Cs3Ag3P2 [R-3m], V_Cs^{0} center (14-fold site), 32-atom cell, chemical potentials of the pure elements | r2SCAN+SOC | energy of formation 1.97 eV
TaAl7 [Fm-3m], Pb_Al center (next to 10 Al and 2 Ta), 1 in every 56 substituted | HSE06 hybrid DFT | density of electronic states g(E) within roughly 0.4 eV on either side of the Fermi level 0.449 states/eV per atom
V3Cr3Pd2 [R32] | rev-vdW-DF2 | maximum spin magnetic moment on a single atom 0.000 μ_B
CoRu3Ni3 [Imm2] | HISS | density of electronic states g(E) within roughly 0.4 eV on either side of the Fermi level 0.344 states/eV per atom | near-EF spin polarization -15.36 % | maximum spin magnetic moment on a single atom 2.314 μ_B
SnSi6C2Ge5 [P1], V_Si^{0} center (site 2 of 6), calculated in a cell of 28 atoms | AM05 | density of electronic states g(E) within roughly 0.4 eV on either side of the Fermi level 0.220 states/eV per atom
Y6N5F [C2/m], (010)-oriented surface, 10.3 Å thick film | HSE12s | E_vac − EF 3.05 eV
InAl6P4As3 [R3m], S substituting for P (site 3 of 4), 1 in 12 | r2SCAN meta-GGA | substitutional energy 0.60 eV
zinc telluride [Pmmn], (010)-oriented surface, 6.6 Å thick film | HSEsol | calculated lowest direct band-gap energy E_dir 2.515 eV [measured: bulk ZnTe (F-43m): band gap 2.26 eV (bulk)]
Pd3AsSe [C2/m] | r2SCAN meta-GGA | volume per atom 17.9 Å3/atom
Ta8CaPd7 [Amm2], far pair | HSE06 hybrid DFT (remark: doubtful: it includes the strain energy of another functional's geometry) | pairwise interaction energy ΔE_int (positive = repulsive) -0.720 eV
Ag3PSe4 [Pmn21], Pd_P center, 1 in every 4 substituted | r2SCAN+rVV10 (remark: doubtful: it includes the strain energy of another functional's geometry) | substitutional energy 1.34 eV
InGaAlSb3 [Cm] | HSE06 hybrid DFT | calculated widest band gap in the vicinity of the Fermi level 1.074 eV | calculated energy gap between occupied and unoccupied states 1.074 eV
ZrTeHI, Se_Te center in a sheet, 1 in every 9 substituted | r2SCAN meta-GGA (remark: doubtful) | E_vac − E_VBM 4.59 eV
In2Al2P3As [P3m1], (11-20)-oriented surface, 10.1 Å thick film | sX-LDA | E_vac − E_VBM 5.82 eV
RaGa2Br6 [R3] | r2SCAN+D3(BJ)+SOC | calculated lowest direct band-gap energy E_dir 3.598 eV
La438 [Fmmm], Ir_Ni center (site 1 of 2), 1 in every 6 substituted | PBEsol+DMFT | largest screened d-shell local moment in the paramagnetic phase 0.880 μ_B | largest equal-time local magnetic moment of any d shell 1.054 μ_B
TaW4 [I4/m] | DFT (PBEsol) | volume per atom 16.0 Å3/atom
Pt3Pd2, (110) slab, around 8 Å thick, {100} surface in the parent cubic setting | HISS | E_vac − EF 5.48 eV
GeBiTe3 [P-31m], sheet, 1 layer | r2SCAN+D3(BJ)-ATM | cleavage energy 0.23 J/m2
HfPt2, (101) film, about 13 Å thick ({301} on the underlying tetragonal axes) | r2SCAN meta-GGA | E_vac − EF 4.82 eV
Ti3Pd2 [P4/mmm] | HSE06 hybrid DFT | density of electronic states g(E) within roughly 0.2 eV on either side of the Fermi level 0.608 states/eV per atom | near-EF spin polarization 10.74 % | maximum spin magnetic moment on a single atom 1.099 μ_B
Zr2Si [I4/mcm], Sn substituting for Zr, 1 in 16 | WC | density of electronic states g(E) within roughly 0.4 eV on either side of the Fermi level 0.598 states/eV per atom
Y5PdIn4 [P4/mmm], (101) surface, 6.9 Å film | r2SCAN meta-GGA | calculated VBM–CBM gap 0.00 eV
MgV2O4 [I41/amd], In_Mg center, 1 in every 4 substituted | r2SCAN meta-GGA (remark: not the ground state) | density of electronic states g(E) within roughly 0.4 eV on either side of the Fermi level 0.360 states/eV per atom | near-EF spin polarization 99.85 % | M_tot per cell 17 μ_B | maximum spin magnetic moment on a single atom 1.787 μ_B